bare TiN(100) surface, reaction C4H9S* + H2O → BuSH + OH* at a full inhibitor layer of butanethiol (bound by BuSH → C4H9S* + ½ H2; 5.6 per nm²), simulation cell cross-section 1.78 nm² by optB88-vdW//r2SCAN+rVV10 (remark: r2SCAN+rVV10 missed its lab check on layers' densities and losses; includes a rearrangement of the surface) -> ETS − EIS, with the adsorbed state as initial state (IS) 0.09 eV
Si₄₄N₆₂H₂₆ model of a-SiN:H with 20% hydrogen content, reaction Si-N + NH3 → Si-NH2 + H-N of one molecule with one Si-N bond, one bond chosen as representative, 1.75 Å long, coordination 4 N at the attacked Si and 3 Si at the leaving N, angles to the bond at that N 116° and 125° by PBE0-D3(BJ) on r2SCAN+rVV10 geometries (remark: not checked against measurements; the glass is a bond-switching model) -> pre-reactive complex energy relative to the separated reactants (free molecule and empty glass) -0.31 eV